Simulation summary

- Zr5Sb3(0001) (space group P6_3/mcm): r2SCAN+rVV10 WF 3.3 eV
- AgAu5Ge(113) (space group P4/mmm): r2SCAN meta-GGA WF 4.9 eV
- YRh3P2 (space group C2/m), (001) surface: r2SCAN meta-GGA WF 3.6 eV
- Cu11In9(310) (space group P2/m): r2SCAN meta-GGA WF 4.5 eV